Computed values

time-dependent r2SCAN gives Ca2YRuO6 in Pc, no. 7 an energy loss at the strongest EEL peak by time-dependent density functional theory of 37.0 eV.
r²SCAN gives CoIn3 in P4_2/mnm, no. 136 a formation energy of -0.01 eV atom⁻¹.